Calculated properties

compound & space group & method & remark & result \\
\hline
Se$_{2}$SnTe$_{4}$Zn$_{5}$ & P3m1, No. 156 & MVS & - & calculated band gap 0.34 eV \\
C$_{10}$HgMn$_{2}$O$_{10}$ & P$\bar{1}$, No. 2 & rVV10 & without LO-TO splitting & highest zone-center phonon 2047 cm⁻¹ \\